First-principles data

As2Te2S in C2/m was studied in r²SCAN+D3(BJ) (remark: doubtful: the gap is so narrow that the bands may be inverted), where its mean electron mass equals 0.21 m_e.
Arsenic incorporated on the tellurium sublattice (As_{Te}) (next to 3 Ta) in TaW3Se6Te2 in P3m1 (1 out of 6) was studied in rVV10, where its density of states within about 0.4 eV of the Fermi level equals 0.283 states/eV per atom.
ordered Ge0.9375Si0.0625 in Cm was studied in HSE06 hybrid DFT, where its theoretical widest gap near the Fermi level equals 0.648 eV and its theoretical gap between filled and empty levels equals 0.648 eV.
Within sX-LDA, 8H-ZnS is found to have a theoretical widest gap near the Fermi level of 3.108 eV and a theoretical gap between filled and empty levels of 3.108 eV. Experimentally, it has a band gap of 3.83 eV (8H).
Within r2SCAN meta-GGA, the (110) surface of Hf2MnRh in P4/mmm (4.5 Å film) (remark: doubtful) is found to have a surface energy of 1.9 J/m2.
Cd substituting for Ga (site 1 of 4) in InGa4NAs4 in R3m (1 in 16) was studied in AM05 (remark: doubtful: it includes the strain energy of another functional's geometry), where its substitution energy equals 1.3 eV.
Within optB88-vdW, the (100) surface of Tl2MnSnTe4 in I-42m (12.6 Å film) (remark: not the ground state) is found to have an ionization energy of 5.3 eV.
Within HSE06 hybrid DFT, platinum incorporated on the lithium sublattice (Pt_{Li}) in Li4Ca2MgSi2N6 in C2/m (1 out of 12) is found to have a theoretical widest gap near the Fermi level of 2.215 eV, a theoretical gap between filled and empty levels of 1.624 eV, a net spin moment of the cell of 1 μB and a largest spin moment on one atom of 0.357 μB.